{"compound": "Cl2 Mo3 Nb2 S8", "space_group": "R3m", "method": "HSE06+D3", "energy of formation [eV/atom]": -1.1}
{"compound": "BaCa2Cl6", "space_group": "P-31m", "method": "HSE06", "theoretical band gap [eV]": 7.0}
{"compound": "Ag2 Hg2 S3 Se2 Si1", "space_group": "C2", "method": "r2SCAN", "net moment [μB/atom]": 0.0}
{"compound": "Ba6 O18 Ta3 W1 Zn2", "space_group": "I4/mmm", "method": "r2SCAN", "shear modulus [GPa]": 78, "Young's modulus [GPa]": 199}
{"compound": "Cs1 Pd1 Rh1 Sb2(001) surface", "space_group": "I-4m2", "method": "r2SCAN+rVV10", "surface energy [J/m2]": 0.4}
{"compound": "MnBr2 (manganese(II) bromide)", "space_group": "P-3m1", "method": "r2SCAN+rVV10", "largest atomic moment [μB]": 4.49, "magnetisation [T]": 0.00, "lead of parallel spins over the best other order [meV per magnetic atom]": -4, "measured": "ordered moment = 5 μB (CdI2 type, for Mn)"}
{"compound": "Ag1 Bi2 Te4", "space_group": "R-3m", "method": "RPBE", "remark": "on (0001)", "potential of zero charge in RPBE [V]": 0.30, "double layer's capacitance in RPBE [μF/cm²]": 16.2}
{"compound": "CuBe2AlS4", "space_group": "Pmn21", "method": "r2SCAN", "volume [Å³/atom]": 16}
{"compound": "Cd2 Cs2 Mg1 Te4(010) surface", "space_group": "Ibam", "method": "r2SCAN+rVV10", "surface energy [J/m2]": 0.3}
{"compound": "Cu1 Mg1 Na1 Te2", "space_group": "P3m1", "method": "r2SCAN", "energy of formation [eV/atom]": -0.8}
{"compound": "Bi1 Li3 O6 Zn2", "space_group": "P3112", "method": "r2SCAN+rVV10", "bulk modulus [GPa]": 112}
{"compound": "Ni9 Si1 Te2", "space_group": "I4/mmm", "method": "r2SCAN", "energy of formation [eV/atom]": 0.0}